Simulation summary

Compound & Symmetry & Case & Method & Remark & Result & experiment \\
\hline
Mg$_{2}$Sb$_{3}$AsO$_{12}$ & Cmm2, No. 35 & - & DFT (LDA) & - & calculated band gap 1.11 eV & - \\
C5Si & P3m1 & +0.75% biaxial strain in the (0001) plane & Tersoff (force field) & doubtful: it relaxed to a cell whose proportions differ from the given one's by over 8% & energy relative to the unstrained cell 18.44 meV/atom; mean in-plane stress, positive in tension 48.13 GPa & - \\
Ga4TeSeS2 & P3m1 & - & PET-OMat-S+D3(BJ) (machine-learned potential) & - & elastic constant C44 8.75 GPa; Poisson's ratio (Hill average) 0.255 & - \\
In2SbBi & P4mm & - & PBE+D3(BJ) & - & volume 28.6 Å³ per atom & - \\
Mn$_{2}$IrFe & Fm$\bar{3}$m, No. 225 & [001] axis strained uniaxially by -0.5% & DFT (PBEsol) & - & density of states within about 0.2 eV of the Fermi level 0.954 states/eV per atom; mean Fermi velocity 2.953 10⁵ m/s; spin polarisation near the Fermi level 80.64 %; largest spin moment on one atom 2.689 μB & - \\
Mo$_{2}$MnLiO$_{8}$ & C2/c, No. 15 & - & DFT (r2SCAN) & - & largest spin moment on one atom 3.700 μB & - \\
TaGaAs$_{2}$Br$_{2}$ & Pm, No. 6 & external pressure of 1 GPa & hybrid DFT (HSE06) & - & calculated band gap 0.71 eV & - \\
NaBiO$_{3}$ (sodium metabismuthate) & R3c, No. 161 & - & B3LYP & - & calculated band gap 1.97 eV & NaBiO3 (R-3): band gap 2.53 eV \\
rhombohedral barium metatitanate & R3m, No. 160 & under biaxial strain of -1.6% in the (10$\bar{1}$0) plane & WC & - & energy relative to the unstrained cell 4.795 meV/atom; mean in-plane stress, positive in tension -4.601 GPa & - \\
Mn2SSe & R-3m & +4.5% biaxial strain in the (0001) plane & DFT (r2SCAN) & - & largest spin moment on one atom 4.392 μB; energy relative to the unstrained cell 31.65 meV/atom; mean in-plane stress, positive in tension 5.944 GPa & - \\
NiPtFeMn & Pmmm, No. 47 & - & DFT (r2SCAN) & - & density of states within about 0.2 eV of the Fermi level 0.507 states/eV per atom; mean Fermi velocity 4.844 10⁵ m/s; spin polarisation near the Fermi level -38.35 %; largest spin moment on one atom 3.832 μB & - \\
CrGeTe$_{2}$ & Pnnm, No. 58 & - & DFT (PBE) & - & density of states within about 0.2 eV of the Fermi level 0.261 states/eV per atom; spin polarisation near the Fermi level 97.91 %; largest spin moment on one atom 3.447 μB & - \\
K4 P2 Zn1 & R$\bar{3}$m & biaxially strained by -0.5% in the (0001) plane & HSE06@PBE & - & calculated smallest direct gap 1.785 eV & - \\
fluorite-type cobalt disilicide & Fm$\bar{3}$m, No. 225 & under biaxial strain of -1.5% in the (001) plane & AM05 & - & lowest optical phonon at the zone centre (negative if imaginary) 343.1 cm⁻¹ & - \\
Sn$_{2}$Pb$_{3}$Se$_{2}$Te$_{3}$ & I4mm, No. 107 & - & DFT (r2SCAN) & - & hole mass (harmonic mean over directions) 0.132 m_e & - \\
InSc$_{2}$YN$_{4}$ & I$\bar{4}$m2, No. 119 & under biaxial strain of +0.75% in the (001) plane & DFT (r2SCAN) & doubtful & mean electronic relative permittivity 8.908; long-wavelength refractive index (mean over directions) 2.985 & - \\
PbSnSi$_{6}$ & R3m, No. 160 & under biaxial strain of -0.5% in the (0001) plane & GFN1-xTB (tight binding) & - & energy relative to the unstrained cell 0.458 meV/atom; mean in-plane stress, positive in tension -0.634 GPa & - \\
wurtzite InSb & P63mc & started as Cmc21 & WC & - & calculated band gap 0.00 eV & InSb (sphalerite, F-43m): band gap 0.17 eV (300 K, direct) \\
BiBaHg & P$\bar{6}$m2, No. 187 & - & DFT (PBEsol) & - & density of states within about 0.2 eV of the Fermi level 0.893 states/eV per atom; mean Fermi velocity 3.657 10⁵ m/s & - \\
Ga$_{2}$In$_{2}$SSe$_{3}$ & R3m, No. 160 & under biaxial strain of -0.8% in the (0001) plane & PET-OMAD-S+D3(BJ) (machine-learned potential) & - & volume 24.1 Å³ per atom & - \\
Fe2Pt3Ni3 & P4mm & +1% biaxial strain in the (001) plane & PET-OMat-S (machine-learned potential) & - & energy relative to the unstrained cell 1.895 meV/atom; mean in-plane stress, positive in tension 2.224 GPa & - \\
Nd2NiO4 & Fmmm & - & DFT (PBEsol) & - & longest distance from Nd to its first shell of neighbours 2.710 Å & - \\
TiReS2Se2 & - & sheet & DFT (LDA) & doubtful & work function 5.94 eV & - \\
ZnCd$_{3}$S$_{4}$ & P$\bar{4}$3m, No. 215 & external pressure of 3 GPa & DFT (LDA) & - & lattice constant a 5.582 Å; density 5.068 g/cm³; mean distance to the nearest neighbour 2.352 Å; shortest distance from S to its first shell of neighbours 2.284 Å; longest distance from S to its first shell of neighbours 2.465 Å; change in volume -3.727 % & - \\